Computed values

KBa₇Bi₄Sc₄O₂₄ (space group P4̄3m, no. 215)
functional: DFT-r2SCAN
ΔE_f: -2.56 eV/atom

Ru₂TaSi (space group Fm3̄m, no. 225)
functional: DFT-r2SCAN
signed spin polarisation of the current (majority +, minority −): 44 %

Ta₄Ni₂₅ (space group I4̄3m, no. 217)
functional: DFT-r2SCAN
ΔE_f: -0.12 eV/atom

Zr₈Al (space group I4/mmm, no. 139)
functional: DFT-r2SCAN
total magnetic moment per atom: 0.00 Bohr magnetons per atom